Computed values

crystal  symmetry  theory  remark  result
monoclinic HfZrO4 (10-2) [ferroelectric hafnia (210)]/orthorhombic Si2N2O (100) stack, coincidence cell 3  -  r2SCAN+rVV10  -  minimum interfacial distance 1.68 Å
hexagonal Hf (0001)/rhombohedral MoS2 (0001) stack  -  r2SCAN+rVV10  -  minimum interfacial distance 2.53 Å; interface dipole -0.344 eV
C2 Cr1 Sc1  P63/mmc  r2SCAN+rVV10  -  calculated density 4.86 g/cm3; energy above the convex hull of competing phases -8 meV atom⁻¹; crystal binding energy relative to isolated atoms 6.26 eV atom⁻¹; electronic DOS g(EF) 0.36 per eV per atom
tetragonal Mo5Si3 (110)/tetragonal Mo5Ge3 (110) stack  -  r2SCAN+rVV10  -  interfacial work of separation 5.37 J/m^2; minimum interfacial distance 2.52 Å; work function of Mo5Si3 minus that of Mo5Ge3 0.390 eV
Ru (0001)/Ta-terminated tungsten carbide-type TaN (0001)  -  r2SCAN+rVV10  -  interfacial work of separation 6.11 J/m^2; effective work of adhesion min(W_sep, 2γ_metal) 6.11 J/m^2; wetting angle 27.8 deg; equilibrium interfacial distance d0 2.34 Å
tetragonal CuGaSe2 (110)/cubic Ge (110) stack  -  r2SCAN+rVV10  -  interfacial work of separation 1.60 J/m^2; minimum interfacial distance 2.32 Å; interface dipole -0.0122 eV
cubic C (111)/cubic BaF2 (111) heterojunction  -  r2SCAN+rVV10 with HSE06 band edges  -  band offset VBM(C) − VBM(BaF2) 4.62 eV
Pt (111)/β-gallia-type Ga2O3 (010)  -  r2SCAN+rVV10  this method failed a lab check: a work of adhesion's change between two substrates  interfacial work of separation 1.77 J/m^2; effective work of adhesion min(W_sep, 2γ_metal) 1.77 J/m^2; wetting angle 98.9 deg
hexagonal MgTe (11-20)/TiO2 (112) [I41/amd] stack  -  r2SCAN+rVV10  -  interfacial work of separation 0.748 J/m^2; minimum interfacial distance 1.96 Å; interface dipole 0.268 eV
orthorhombic Ru2Si (100) contact to orthorhombic Bi2S3 (100)  -  r2SCAN+rVV10 with HSE06 band edges  this method failed a lab check: a barrier's change between two metals on one substrate  electron Schottky barrier -0.0157 eV; hole Schottky barrier 1.64 eV
orthorhombic PtGe2 (010)/fcc Au (100) stack  -  r2SCAN+rVV10  -  interfacial work of separation 2.27 J/m^2; minimum interfacial distance 2.59 Å; work function of PtGe2 minus that of Au -0.425 eV
trigonal Sm2O2Se (01-11)/cubic SrTiO3 (100) heterojunction  -  r2SCAN+rVV10 with HSE06 band edges  4f levels left out  band offset VBM(Sm2O2Se) − VBM(SrTiO3) 1.62 eV; band offset CBM(Sm2O2Se) − CBM(SrTiO3) 1.26 eV
tetragonal Sr4P2O (001)/cubic Si (100) stack  -  r2SCAN+rVV10  -  interfacial work of separation 1.42 J/m^2; minimum interfacial distance 2.28 Å; interface dipole -1.74 eV
monoclinic Pd7Se2 (001)/bcc W (110) stack  -  r2SCAN+rVV10  -  interfacial work of separation 3.82 J/m^2; minimum interfacial distance 2.55 Å; work function of Pd7Se2 minus that of W -0.0206 eV
tetragonal Sr2TiO4 (001)/orthorhombic BaTiO3 (100) heterojunction  -  r2SCAN+rVV10 with HSE06 band edges  -  band offset VBM(Sr2TiO4) − VBM(BaTiO3) -0.251 eV; band offset CBM(Sr2TiO4) − CBM(BaTiO3) -0.232 eV
Pbcn W2C(010) on Ima2 Ca2Ga2O5(010)  -  r2SCAN+rVV10  -  minimum interfacial distance 1.90 Å; interface dipole 0.228 eV